| Crystal | Symmetry | Functional | Formation energy from the elements [eV atom⁻¹] |
|---|---|---|---|
| Zr4InB2S | No. 187 | PBEsol | -0.9 |
| PbHg2ZnS4 | No. 25 | PBEsol | -0.4 |
| Nb4ZnC2P | P-6m2 | PBEsol | -0.7 |
| Co4Nb3V | No. 139 | RPA@r²SCAN | 0.0 |
| MoGaB4 | No. 191 | RPA@r²SCAN | 0.0 |
| LuGa3Al2 | No. 164 | MS2 | -0.3 |
| ordered Ag2GeTe2.5S0.5 | No. 8 | r2SCAN | -0.1 |
| InAl3PSb3 | R3m | r2SCAN | -0.3 |